Na2BaO (I4/mmm) by PBEsol → electron-phonon resistivity at 300 K along the direction of highest conductivity 7.10 μΩ·cm, maximum-to-minimum directional resistivity ratio 91.86, phonon contribution to the electrical resistivity at 77 K (Ziman formula) 1.91 μΩ·cm, phonon-limited (1/ρ)(dρ/dT) at T = 300 K 0.354 % per K, Drude relaxation time at 300 K 39.1 fs, DFT-PBEsol intraband plasma frequency 3.44 eV
SiC (Pbam, orthorhombic) by HSE06 → theoretical band gap 3.33 eV; vs lab value: SiC (2H, P63mc): band gap 3.2 eV
PbSb3OSe2S2F (C2/m, monoclinic) by r²SCAN+rVV10 → magnetic moment 0.00 μB per atom
LiSrN (P42/mmc), temperature: 300 by Boltzmann equation in PET-MAD, on a structure that the potential relaxed and DFT didn't → average phonon thermal conductivity at 300 K from Boltzmann transport with an ML potential 11.33 W/mK, phonon thermal conductivity in the direction of highest conductivity at 300 K from Boltzmann transport calculations with an ML potential 13.08 W/mK, lowest directional lattice thermal conductivity at 300 K from the Boltzmann transport equation with a machine-learning interatomic potential 7.82 W/mK, ratio of κL along the most conductive direction to that along the least conductive at 300 K (Boltzmann transport, ML interatomic potential) 1.67, MLIP-BTE average κ_lat at 300 K with no isotope scattering 11.53 W/mK, average phonon linewidth as a percentage of frequency at 300 K from a BTE calculation with a machine learning potential (MLP) 1.90 %
AlHS (R3m) by HSE06+D3 → theoretical smallest direct band-gap energy Eg,dir 4.86 eV, density 1.84 g/cm^3, ΔE vs. competing phases 102 meV atom⁻¹
MgAs2O4 (P42/mbc) by HSE06 → theoretical band gap 4.17 eV
Ba2Al3BS8 (Pm) by time-dependent r²SCAN → energy of the dominant peak in the electron energy-loss spectrum from time-dependent DFT 21.3 eV
CaYAlSi2 (Pnma, orthorhombic) by r2SCAN → ρph(300 K) along the best-conducting direction (r2SCAN) 25.36 μΩ·cm, r2SCAN electrical resistivity anisotropy ratio (max/min) 1.43, ρph(77 K) from Ziman's formula with r2SCAN 2.87 μΩ·cm, temperature coefficient of the phonon-limited resistivity at 300 K in r2SCAN 0.394 % per K, τ_Drude (300 K, r2SCAN) 20.2 fs, plasma energy ħω_p (r2SCAN) 2.89 eV
CsAlTiO4 (Pna21) by HSE06 → theoretical band gap 6.37 eV
PdAuAl2 (Fm-3m), (331) surface by r2SCAN → surface formation energy 1.03 J/m²
NdN (R3m, rhombohedral) by optB86b-vdW (remark: 4f moments left out) → magnetic moment 0.00 μB per atom; vs lab value: NdN (NaCl type, Fm-3m): saturation moment per atom 1.55 μB (0 K)
PtGaO2 (P63/mmc) by r2SCAN → theoretical band gap 0.00 eV